Computed values

Within r²SCAN, an O atom (bonded to 3 In; to 4 In without the defect; 2.03 Å from the defect) at an O vacancy (charge +2; the missing O was bonded to 3 In; nearest metals In at 2.1 Å, In at 2.5 Å, In at 3.3 Å, In at 3.4 Å and In at 3.5 Å) in a-In2O3 (remark: not checked against measurements; a learned potential made the glass; includes a lasting rearrangement of the glass; without the cell's charged background, about 0.2 eV higher per unit of positive charge; with the core hole its sign may differ) is found to have an initial-state contribution to the O 1s binding energy shift from the average over O atoms in the defect-free film of 0.30 eV and an initial-state O 1s core-level shift (CLS) from the same atom's binding energy in the pristine structure of 0.24 eV. Within r²SCAN, an O atom (bonded to 2 In and 1 Ga; 2.55 Å from the defect) at an O vacancy (charge +2; the missing O was bonded to 2 In and 1 Ga; nearest metals In at 2.2 Å, Ga at 2.3 Å, Zn at 2.8 Å and In at 3.3 Å) in amorphous InGaZnO4 of low density (4.75 g/cm³) (remark: not checked against measurements; a learned potential made the glass; includes a lasting rearrangement of the glass; without the cell's charged background, about 0.2 eV higher per unit of positive charge; with the core hole its sign may differ) is found to have an initial-state contribution to the O 1s binding energy shift from the average over O atoms in the defect-free film of 0.62 eV and an initial-state O 1s core-level shift (CLS) from the same atom's binding energy in the pristine structure of 0.43 eV. An O atom (bonded to 2 In, 1 Ga and 1 Zn; 2.79 Å from the defect) at interstitial H (charge -1; as a hydroxyl; nearest metals Zn at 2.3 Å, Ga at 2.4 Å, Zn at 2.7 Å, In at 2.8 Å and Ga at 2.8 Å) in amorphous indium gallium zinc oxide with an atomic ratio of In:Ga:Zn = 3:1:2 was studied in r²SCAN (remark: not checked against measurements; a learned potential made the glass; it may ionize in a larger cell; metals trap two of the electrons, and in HSE06 such forms are almost never as stable as charge +1; includes a lasting rearrangement of the glass; without the cell's charged background, about 0.2 eV higher per unit of positive charge; with the core hole its sign may differ), where its initial-state contribution to the O 1s binding energy shift from the average over O atoms in the defect-free film equals 0.65 eV and its initial-state O 1s core-level shift (CLS) from the same atom's binding energy in the pristine structure equals 0.09 eV. An O atom (bonded to 4 In; 3.99 Å from the defect) at an O vacancy holding two H (charge 0; as two H on metals; the missing O was bonded to 3 In and 1 Zn; nearest metals In at 1.9 Å, In at 2.5 Å, In at 2.5 Å, Zn at 2.6 Å and In at 3.6 Å) in amorphous indium gallium zinc oxide with an atomic ratio of In:Ga:Zn = 5:1:3 was studied in r²SCAN (remark: not checked against measurements; a learned potential made the glass; with the core hole its sign may differ), where its initial-state contribution to the O 1s binding energy shift from the average over O atoms in the defect-free film equals -0.63 eV and its initial-state O 1s core-level shift (CLS) from the same atom's binding energy in the pristine structure equals -0.06 eV. Within r²SCAN, an O atom (bonded to 2 In and 2 Zn; 2.98 Å from the defect) at an O vacancy holding one H (charge +1; as H on metal; the missing O was bonded to 4 In; nearest metals In at 2.0 Å, In at 2.2 Å, In at 2.8 Å, In at 3.0 Å and In at 3.6 Å) in a-InZnO (In:Zn = 5:1) (remark: not checked against measurements; a learned potential made the glass; without the cell's charged background, about 0.2 eV higher per unit of positive charge; with the core hole its sign may differ) is found to have an initial-state contribution to the O 1s binding energy shift from the average over O atoms in the defect-free film of 0.30 eV and an initial-state O 1s core-level shift (CLS) from the same atom's binding energy in the pristine structure of 0.24 eV. An O atom (bonded to 3 Zn; 3.05 Å from the defect) at an O vacancy (charge 0; the missing O was bonded to 4 Zn; nearest metals Zn at 1.5 Å, Zn at 1.7 Å, Zn at 2.0 Å, Zn at 2.1 Å and Zn at 2.8 Å) in amorphous Ga-Zn oxide (Ga:Zn = 1:5) was studied in r²SCAN (remark: not checked against measurements; a learned potential made the glass; with the core hole its sign may differ), where its initial-state contribution to the O 1s binding energy shift from the average over O atoms in the defect-free film equals -0.19 eV and its initial-state O 1s core-level shift (CLS) from the same atom's binding energy in the pristine structure equals 0.03 eV. Within r²SCAN, an O atom (bonded to 2 Ga and 1 Zn; 3.64 Å from the defect) at interstitial H (charge +1; as a hydroxyl; nearest metals Ga at 2.4 Å, Ga at 2.4 Å, Zn at 2.4 Å, Ga at 2.7 Å and Zn at 2.8 Å) in amorphous indium gallium zinc oxide with an atomic ratio of In:Ga:Zn = 1:2:1 (remark: not checked against measurements; a learned potential made the glass; without the cell's charged background, about 0.2 eV higher per unit of positive charge; with the core hole its sign may differ) is found to have an initial-state contribution to the O 1s binding energy shift from the average over O atoms in the defect-free film of 0.30 eV and an initial-state O 1s core-level shift (CLS) from the same atom's binding energy in the pristine structure of 0.05 eV. An O atom (bonded to 2 In and 1 Ga; 3.18 Å from the defect) at an O vacancy (charge +2; the missing O was bonded to 1 In, 1 Ga and 1 Zn; nearest metals Ga at 2.1 Å, Zn at 2.1 Å, In at 2.3 Å, In at 3.7 Å and In at 3.8 Å) in amorphous In-Ga-Zn oxide (In:Ga:Zn = 2:1:1) was studied in r²SCAN (remark: not checked against measurements; a learned potential made the glass; without the cell's charged background, about 0.2 eV higher per unit of positive charge; with the core hole its sign may differ), where its initial-state contribution to the O 1s binding energy shift from the average over O atoms in the defect-free film equals 0.18 eV and its initial-state O 1s core-level shift (CLS) from the same atom's binding energy in the pristine structure equals 0.41 eV.